Computed values

formula & system & method & remark & result \\
\hline
orthorhombic (Pca2_1) ZrO$_{2}$(001) ferroelectric capacitor with Ti-terminated TiN(111) electrodes at zero bias & 8 cation planes thick, rock-salt TiN strained to fit the film, abrupt single-domain model, polarization counted from cubic fluorite, with 1 O removed for each outermost cation at its top interface, polarized toward the top interface, at the interface that the polarization points toward & r²SCAN+rVV10 & not checked against measurements; the film became distorted at an interface; the film reconstructed here & distance along the interface normal from the film's last cations to the 1st electrode layer 2.57 Å; buckling of the first electrode layer 0.08 Å; QTAIM charge per unit area on the closer half of the electrode 0.05 e/nm² \\
Ti/Al(111) (single adatom, 1.5% biaxial tensile strain) & - & transition-state theory on PBEsol with r²SCAN+rVV10's prefactor & not checked against measurements; the prefactor is assumed, and may be tenfold off & rate constant k$_{ex}$(25 °C) per path for exchange with a surface atom 250000 s⁻¹; rate constant k$_{ex}$(100 °C) per path for exchange with a surface atom 6.6e+06 s⁻¹; rate constant k$_{ex}$(250 °C) per path for exchange with a surface atom 2.8e+08 s⁻¹; rate constant k$_{ex}$(400 °C) per path for exchange with a surface atom 2.2e+09 s⁻¹ \\
Ga-Zn-O in the amorphous phase (Ga:Zn at. ratio 5:1) & O atom (bonded to 3 Ga; 3.00 Å from the defect) at an O vacancy (charge +2; the missing O was bonded to 3 Ga; nearest metals Ga at 2.0 Å, Ga at 2.1 Å, Ga at 2.7 Å, Ga at 2.7 Å and Zn at 3.2 Å) & HSE06 on r²SCAN geometries & such values missed their lab check; a learned potential made the glass & oxygen-17 quadrupolar coupling C_Q 5.04 MHz \\
α-cristobalite SiO2(101) with 4.9 OCH3 per nm² & C atom (in C6H6N; bonded to 2 C and N) of reacted aniline (split into C7H9N (with CH3 from the slab, with no bond to the surface) and H (on O)), coverage 0.61 per nm² & PBEsol ΔSCF on r²SCAN+rVV10 geometries & its lab check passed, but had no case like this; other products may be lower & C 1s binding energy (referenced to the vacuum level of the adsorbate-free surface, calibrated to one measured line) 290.36 eV \\